DFT results

| crystal | system | theory | remark | result |
|---|---|---|---|---|
| SOCl2/Mo(110), clean surface | coverage 0.89 per nm², reacted: split into S (on Mo), O (on Mo) and 2 × Cl (on Mo), 1 S-O and 2 S-Cl bonds opened | r2SCAN+rVV10 | - | Σq_Bader over the original adsorbate atoms -3.30 e; adsorbate-induced work-function shift, Δφ -0.04 eV |
| HCl on a distorted clean cubic TaN(100) surface | coverage 0.65 per nm², reacted: split into Cl (on Ta) and H (on Ta), 1 Cl-H bond opened | r2SCAN+rVV10 | the thin slab distorts; the surface is metastable, as it has a lower form | Σq_Bader over the original adsorbate atoms -1.14 e; adsorbate-induced work-function shift, Δφ 0.63 eV |
| H2O2 adsorbed on bare TiN(111), ending in Ti | coverage 1.08 per nm², reacted: split into 2 × OH (on Ti), 1 O-O bond opened | r2SCAN+rVV10 | the slab's magnetism is unchecked; the slab's magnetism is probably much exaggerated | Σq_Bader over the original adsorbate atoms -1.55 e; adsorbate-induced work-function shift, Δφ -0.79 eV; size of the Hirshfeld-partitioned spin moment on the adsorbed species 0.06 μ_B |
| MoOCl4/Ru(0001), clean surface | coverage 0.99 per nm², reacted: split into MoOCl (on Ru) and 3 × Cl (on Ru), 3 Mo-Cl bonds opened | r2SCAN+rVV10 | - | Σq_Bader over the original adsorbate atoms -1.46 e; adsorbate-induced work-function shift, Δφ 0.05 eV |
| HCl on clean AlN(10-10) | coverage 1.08 per nm², reacted: split into Cl (on Al) and H (on N), 1 Cl-H bond opened | r2SCAN+rVV10 | - | Σq_Bader over the original adsorbate atoms -0.49 e; vacuum level shift upon adsorption 0.57 eV |
| GeH4/Rh(111), clean surface | coverage 1.01 per nm², reacted: split into GeH (on Rh) and 3 × H (on Rh), 3 Ge-H bonds opened | r2SCAN+rVV10 | - | Σq_Bader over the original adsorbate atoms -0.08 e; adsorbate-induced work-function shift, Δφ -0.28 eV |
| HCl/Pd(111), clean surface | coverage 0.95 per nm², reacted: split into Cl (on Pd) and H (on Pd), 1 Cl-H bond opened | r2SCAN+rVV10 | - | Σq_Bader over the original adsorbate atoms -0.50 e; adsorbate-induced work-function shift, Δφ 0.09 eV |
| InCl3 adsorbed on bare W(110) | coverage 0.88 per nm², reacted: split into In (on W) and 3 × Cl (on W), 3 In-Cl bonds opened | r2SCAN+rVV10 | - | Σq_Bader over the original adsorbate atoms -1.80 e; adsorbate-induced work-function shift, Δφ -0.52 eV |
| AlCl3/Ta(110), clean surface | coverage 0.81 per nm², reacted: split into Al (on Ta) and 3 × Cl (on Ta), 3 Al-Cl bonds opened | r2SCAN+rVV10 | - | Σq_Bader over the original adsorbate atoms -2.01 e; adsorbate-induced work-function shift, Δφ -0.52 eV |
| H2S + bare rutile SnO2(110) system | coverage 0.78 per nm², reacted: split into SH (on Sn) and H (on O), 1 S-H bond opened | r2SCAN+rVV10 | - | Σq_Bader over the original adsorbate atoms 0.18 e; vacuum level shift upon adsorption -0.20 eV |
| Cl2 on unpassivated NiSi(010) in Pnma notation (short axis = b) | coverage 0.89 per nm², reacted: split into 2 × Cl (on Si), 1 Cl-Cl bond opened | r2SCAN+rVV10 | the thin slab distorts; the surface is metastable, as it has a lower form | Σq_Bader over the original adsorbate atoms -1.55 e; adsorbate-induced work-function shift, Δφ 0.29 eV |
| DMAS on bare Ir(111) | coverage 0.98 per nm², reacted: split into SiC2H6N (on Ir) and 3 × H (on Ir), 3 Si-H bonds opened | r2SCAN+rVV10 | - | Σq_Bader over the original adsorbate atoms 1.36 e; adsorbate-induced work-function shift, Δφ -1.32 eV |
| HF/Ti(0001), clean surface | coverage 0.84 per nm², reacted: split into F (on Ti) and H (on Ti), 1 F-H bond opened | r2SCAN+rVV10 | the slab's magnetism is unchecked; the slab's magnetism is probably much exaggerated; some Bader basins are ill defined | Σq_Bader over the original adsorbate atoms -1.51 e |
| HF adsorbed on bare β-Ga2O3(010) | coverage 0.73 per nm², reacted: split into F (on Ga) and H (on O), 1 F-H bond opened | r2SCAN+rVV10 | the surface is metastable, as it has a lower form | Σq_Bader over the original adsorbate atoms -0.15 e; vacuum level shift upon adsorption -0.27 eV |
| XeF2/C54-TiSi2(001), clean surface | coverage 0.64 per nm², reacted: split into Xe (on Ti) and 2 × F (on Ti), 2 Xe-F bonds opened | r2SCAN+rVV10 | the thin slab distorts; the surface is metastable, as it has a lower form | Σq_Bader over the original adsorbate atoms -1.33 e; adsorbate-induced work-function shift, Δφ 0.55 eV |
| HCl on hydroxylated wurtzite ZnO(0001) (5.6 bridging OH/nm²) | coverage 0.92 per nm², reacted: split into Cl (on Zn) and H (on O), 1 Cl-H bond opened | r2SCAN+rVV10 | the slab has an unscreened polarization field | Σq_Bader over the original adsorbate atoms -0.10 e; vacuum level shift upon adsorption 0.74 eV |